Computed values

| Crystal | Space group | Theory | Result | experiment |
|---|---|---|---|---|
| Sc2TeS2 | Immm | HSE06 | computed minimum direct band gap 2.19 eV; computed band gap with SOC 1.56 eV; theoretical density 3.72 g cm⁻³; energy relative to competing phases 26 meV/atom | - |
| wurtzite gallium nitride | - | HSE06 | computed minimum direct band gap 3.25 eV | band gap 3.42 eV (wurtzite, 300 K) |
| Cd2BeO3 | Cmc21 | HSE06 | computed minimum direct band gap 2.41 eV; theoretical density 6.47 g cm⁻³; energy relative to competing phases 60 meV/atom | - |
| SrAg2SiS4 | I-42m | HSE06 | computed minimum direct band gap 2.41 eV | - |